Computed values

orthorhombic SrCaZnBi$_{2}$ [Cmc2$_{1}$]
functional: PBEsol
shear modulus (VRH average): 22.16 GPa
VRH Young's modulus: 55.12 GPa
frequency of the highest optical mode at Γ in the computed cell: 224.3 1/cm
isotropic Poisson ratio (VRH): 0.244
speed of sound (longitudinal, polycrystalline): 3.121 km s⁻¹
transverse acoustic velocity v$_{T}$ in polycrystalline form: 1.817 km s⁻¹

CuAl2-type iron hemiboride, external pressure of 8 GPa
functional: SOGGA
lowest zone-center optical phonon frequency (negative if imaginary): 206.5 1/cm

NbW [Fd-3m]
functional: r2SCAN
DOS near E$_{F}$ (about ±0.2 eV): 0.650 states/eV per atom
⟨v$_{F}$⟩: 7.293 10⁵ m/s
polarization-averaged intraband plasma energy: 7.981 eV
(ρλ)_avg over directions: 6.764 10⁻¹⁶ Ω m²
total-energy difference E − E_Cmmm: -21.12 meV/atom

tetragonal ScZrGe [P4/nmm]
functional: PBEsol
room-temperature resistivity: 47.7 μΩ cm